Calculated properties

| compound | symmetry | case | functional | remark | surface energy σ [J m-2] | experiment |
|---|---|---|---|---|---|---|
| scotlandite (lead sulfite) | - | (010) face, 5.3 Å thick film | MACE-MPA-0 (machine-learned potential) | - | 0.23 | - |
| D019 Mg₃Sn(0001) surface | - | 5.2 Å thick film | r²SCAN | - | 0.57 | - |
| L12 TiCo3 | Pm-3m | (111) surface, 8.2 Å film | PET-OMat-S (machine-learned potential) | - | 2.25 | - |
| GaAlP2 | P-4m2 | (100) surface, 5.8 Å film | PET-OMat-S (machine-learned potential) | - | 0.86 | - |
| Ga2 Ge1 O7 Si1(010) surface | Cm, #8 | 12.4 Å thick film | GGA-PBE | doubtful: it includes the strain energy of another functional's geometry | 0.96 | - |
| orthorhombic TiNiSi(001) surface | - | 10.5 Å thick film | GGA-PBE | - | 2.60 | - |
| delafossite copper scandium oxide(101̄0) surface | R3̄m, #166 | 3.7 Å thick film | GGA-PBE | doubtful: it includes the strain energy of another functional's geometry | 2.03 | - |
| alpha-quartz silica(0001) surface | - | 7.4 Å thick film | GGA-PBE | - | 2.20 | SiO2 (quartz, P3121): mean surface energy 0.78 J/m² (powder) |
| Be1 S3 Se1 Zn3(112̄0) surface | R3m, #160 | 7.5 Å thick film | GGA-PBEsol | - | 0.41 | - |
| N2 Sc1 Y1(110) surface | P4/mmm, #123 | 11.8 Å thick film | GGA-PBE | - | 0.90 | - |
| Rb₂S₃ (rubidium trisulfide) | Cmc2₁, #36 | (100) face, 7.4 Å thick film | PET-OMAD-S (machine-learned potential) | - | 0.21 | - |
| hexagonal iron(II) selenide(101̄0) surface | P6₃/mmc, #194 | 13.3 Å thick film | GGA-PBE | - | 0.57 | - |
| GaBi (gallium bismuthide) | P4/nmm, #129 | (001) face, 4.7 Å thick film | GGA-PBEsol | - | 0.32 | - |
| As1 Nb1 Si1(100) surface | P4/nmm, #129 | 10.4 Å thick film | r²SCAN | - | 1.97 | - |
| Pb1 Se2 Sn1(112̄0) surface | R3̄m, #166 | 8.5 Å thick film | GGA-PBE | doubtful: it includes the strain energy of another functional's geometry | 0.22 | - |
| Ga1 Lu1 O3(001) surface | C2/m, #12 | 11.9 Å thick film | PBE+D3(BJ) | doubtful: it includes the strain energy of another functional's geometry | 1.77 | - |
| NiFe | R-3m | (10-10) surface, 5.8 Å film | MACE-MPA-0 (machine-learned potential) | - | 2.31 | - |
| hexagonal close-packed nickel(101̄0) surface | - | 4.2 Å thick film | EAM (force field) | - | 1.76 | Ni (Fm-3m): mean surface energy 2.28 J/m² |
| corundum-type indium(III) oxide(0001) surface | - | 9.8 Å thick film | r²SCAN | - | 1.36 | - |
| Bi1 O2 Y2(100) surface | I4/mmm, #139 | 5.8 Å thick film | SevenNet-0 (machine-learned potential) | - | 0.72 | - |
| As5 Ga3 In2(112̄0) surface | R3m, #160 | 4.1 Å thick film | DFT-LDA | doubtful: it includes the strain energy of another functional's geometry | 0.57 | - |
| Hf4TiC5 | C2/m | (100) surface, 4.6 Å film | GGA-PBE | doubtful: it includes the strain energy of another functional's geometry | 4.28 | - |
| Ge1 Si1 W1(100) surface | I4mm, #107 | 4.9 Å thick film | GGA-PBE | doubtful: it includes the strain energy of another functional's geometry | 2.13 | - |
| Cd2 S1 Se1(112̄0) surface | R3̄m, #166 | 7.9 Å thick film | r²SCAN | doubtful: it includes the strain energy of another functional's geometry | 0.59 | - |
| Al3 Pt2(101̄0) surface | P3̄m1, #164 | 3.6 Å thick film | PET-MAD-S 1.6 (machine-learned potential) | - | 2.06 | - |
| CeNi2SiGe | I4mm | (100) surface, 6.1 Å film | GGA-PBE | - | 1.56 | - |
| Ni1 Pd1(112̄0) surface | R3̄m, #166 | 9.4 Å thick film | PET-OMat-S (machine-learned potential) | - | 1.73 | - |
| NiAs-type chromium antimonide(101̄0) surface | - | 3.4 Å thick film | GGA-PBEsol | - | 1.16 | - |
| alpha-sodium aluminate(112̄0) surface | - | 8.6 Å thick film | PBEsol+D3(BJ) | doubtful: it includes the strain energy of another functional's geometry | 2.23 | - |
| Ni2 Sc2 Sn1(100) surface | P4/mbm, #127 | 7.1 Å thick film | PW91 | doubtful: it includes the strain energy of another functional's geometry | 1.59 | - |
| Co2 P2 Sr1(101) surface | I4/mmm, #139 | 7.1 Å thick film | r²SCAN | doubtful: it includes the strain energy of another functional's geometry | 1.23 | - |
| HfZrO₄ (HZO) | Cmmm, #65 | (010) face, 3.5 Å thick film | MACE-MPA-0 (machine-learned potential) | - | 1.59 | - |